Simulation summary

We ran rSCAN on the vanadium nickel silicide VNiSi (P6_3/mmc, hexagonal) (remark: doubtful: it includes the strain energy of another functional's geometry) and found that its energy difference ΔE with respect to the Pnma phase is 104.5 meV per atom.
When BiSF (P3m1, trigonal) is calculated with HSE06+D3(BJ) (remark: doubtful: it includes the strain energy of another functional's geometry), the energy difference ΔE with respect to the Pnma phase is 86.01 meV per atom.
When the titanium palladium germanide TiPdGe (P-6m2, hexagonal) is calculated with LDA (remark: doubtful: it includes the strain energy of another functional's geometry), the energy difference ΔE with respect to the Pnma phase is 75.80 meV per atom.
We ran SevenNet-0 (machine-learned potential) on the cesium lead bromide CsPbBr3 (I4/mcm, tetragonal) and found that its energy difference ΔE with respect to the Pnma phase is 7.81 meV per atom.
We ran LAK on the palladium germanide PdGe (F-43m, cubic) (remark: doubtful: it includes the strain energy of another functional's geometry) and found that its energy difference ΔE with respect to the Pnma phase is 334.4 meV per atom.
When the Ta-Co compound TaCo (Immm, orthorhombic) is calculated with LDA (remark: doubtful: it includes the strain energy of another functional's geometry), the energy difference ΔE with respect to the Pnma phase is 58.04 meV per atom.
We ran RPA@r2SCAN on the hafnium silicide HfSi (P6_3/mmc, hexagonal) and found that its energy difference ΔE with respect to the Pnma phase is 685.1 meV per atom.
When TaCoSi (F-43m) is calculated with HSE06 (remark: doubtful: it includes the strain energy of another functional's geometry), the energy difference ΔE with respect to the Pnma phase is 66.78 meV per atom.